ωB97M-V//ωB97X-D3(BJ) predicts that gaseous Mn(NH2)(CO)3 (name: amidotricarbonylmanganese) has a Mn 3d contribution to the orbital occupied by the extra electron at the optimized anion geometry of 63 %, a C 2p contribution to the orbital occupied by the extra electron at the optimized anion geometry of 16 %, a C 2s contribution to the orbital occupied by the extra electron at the optimized anion geometry of 8 %, an O 2p contribution to the orbital occupied by the extra electron at the optimized anion geometry of 7 %, a portion of the geometry-optimised anion's extra-electron orbital falling outside the shells occupied in the free atoms of 5 % and a r_rms of the extra electron's orbital in the relaxed anion of 1.5 angstrom.